DFT results

formula & space group & case & method & remark & result \\
\hline
FeBiB$_2$O$_6$ & R$\bar{3}$ & - & PBEsol & not the ground state & lowest optical phonon frequency at Γ (imaginary shown as negative) 112.5 cm-1 \\
PdKRb$_2$Cl$_6$ & I4/m & - & PBEsol & - & density of electronic states g(E) within roughly 0.4 eV on either side of the Fermi level 0.313 states/eV per atom; arithmetic mean of the Voigt and Reuss shear moduli 5.93 GPa; VRH Young's modulus 16.23 GPa; elastic stiffness constant C$_{11}$ 28.89 GPa; elastic stiffness constant C$_{12}$ 17.87 GPa; elastic stiffness constant C$_{13}$ 12.34 GPa \\
Ti$_2$Sc$_2$O$_7$ & C2/m & constrained to the Sc$_2$Si$_2$O$_7$ lattice & r2SCAN+rVV10 & - & calculated E$_g$ (direct) 4.203 eV \\
TiRuRhGe & F-43m & - & PBEsol & - & volumetric mass density 9.760 g/cm3; average nearest-neighbour interatomic distance 2.617 Å; a 6.044 Å; avg. NN distance at the Ti site (8 neighbors) 2.617 Å \\